Calculated properties

- Si2 Zr1 (space group Cmcm), substitutional Sc impurity at the Zr site: PBEsol on r2SCAN geometries (remark: not checked against measurements) heat of solution of scandium (references: bulk Sc and bulk Zr) 0.16 eV
- silicon-rich hydrogenated amorphous silicon nitride (SiN:H) with 13% H (modelled as Si52N56H16), one triplet O2 molecule, at one cell's lowest site, centred 2.16 Å from the nearest atom of the undisturbed glass, closest contact O to H 2.08 Å: PBE0-D3(BJ) on r2SCAN+rVV10 geometries (remark: not checked against measurements; the glass is a bond-switching model; the search can miss sites where the gas takes an electron or reacts) ΔE<sub>sol</sub> (free gas → dissolved state, negative if exothermic) 0.06 eV
- Al3 Nb1 (space group I4/mmm), substitutional Re impurity at the Nb site: r2SCAN (remark: not checked against measurements) heat of solution of rhenium (references: bulk Re and bulk Nb) 1.21 eV
- Ni1 Si2 (space group Fm-3m), substitutional Fe impurity at the Ni site: RPBE on r2SCAN geometries (remark: not checked against measurements) heat of solution of iron (references: bulk Fe and bulk Ni) -0.53 eV